DFT results

crystal  symmetry  method  film k at 248 nm  optical constant n of the film at a wavelength of 248 nm
ordered NaIn0.5Al0.5Te2  I-4, #82  r2SCAN+rVV10 with the gap of HSE06, with independent particles  1.65  2.82
Pb2MgMoO6  Pnma, #62  r2SCAN+U with the gap of HSE06, with independent particles  1.17  2.48
Cs4Mg2CdZn3Te8  C2  r2SCAN with the gap of HSE06, with independent particles  1.65  2.77
WSi2N4  P6_3/mmc, #194  r2SCAN with the gap of HSE06, with independent particles  1.06  2.80
Ga4HfSe6  R-3m, #166  r2SCAN+D4 with the gap of HSE06, with independent particles  1.63  3.63
Ca4SnTe5  R-3m  r2SCAN+rVV10 with the gap of HSE06, with independent particles  2.43  1.89
Mn5Ti3Ge2O20  P2/m, #10  r2SCAN+U with the gap of HSE06, with independent particles  1.58  2.90
Ag4Cd4Ga3AlTe6Se6  P2  r2SCAN with the gap of HSE06, with independent particles  1.64  2.78